Simulation summary

CdHgSTe (#156), +1.2% uniaxial deformation along [0001]
functional: AM05
volume: 29.6 Å³/atom